## near-interface dangling-bond defect on a Si atom bonded to three O atoms, in SiO₂ on (001) silicon (model 2), 2.6 Å into the amorphous SiO2 from interface 1, total charge 0, reaction: Si-H + HF → Si-F + H2
HSE06 + transition-state theory with a kT/h prefactor results
remark: one path at one site in one model; not checked against measurements
base-10 logarithm of the zero-point-corrected forward rate in s⁻¹ at 125 °C: -6.4
base-10 logarithm of the zero-point-corrected forward rate in s⁻¹ at 400 °C: 1.7
log10 of the ZPE-corrected reverse rate constant in s⁻¹ at 125 °C: -22.6
log10 of the ZPE-corrected reverse rate constant in s⁻¹ at 400 °C: -7.9